With r2SCAN+rVV10, we obtain for intermetallic LaCu4Zn2 in I4/mmm an elongation of the Wulff shape of 1, a flatness of the equilibrium crystal shape of 1.025, a dominant facet family's share of the equilibrium crystal shape (ECS) area of 26 %, an area-averaged γ of the equilibrium crystal shape (ECS) of 1.51 J m-2, a formation energy E_f of 5 nm NPs of -0.024 eV/atom and a Wulff shape sphericity Ψ of 0.98. Calculations on a (001)-oriented surface of V11Ge8 (vanadium germanide) in Pnma with r²SCAN yield a surface energy of 2.02 J m-2. Calculations on TiGeO3 in R-3 with r2SCAN+U+rVV10 yield a V/N of 13.8 Å^3/atom. With r²SCAN, we obtain for a (001)-oriented surface of Rb3Ge4 (rubidium germanide) in P-4 a surface energy of 0.23 J m-2.